Computed values

Formula  Symmetry  System  Theory  Remark  Hf 4f ΔBE (initial state, defective minus perfect crystal, 2-atom average at 2.5 Å from the defect center) [eV]  Hf 4f ΔBE (initial state, defective minus perfect crystal, 2-atom average at 2.9 Å from the defect center) [eV]  Hf 4f ΔBE (initial state, defective minus perfect crystal, 2-atom average at 3.3 Å from the defect center) [eV]
monoclinic hafnia  P2₁/c, monoclinic  rhodium at an interstitial site, defect charge of +1  r²SCAN  such values missed their lab check, which had only other elements; the frozen core may make Hf's shifts 10 to 20% too large  0.19  0.41  0.27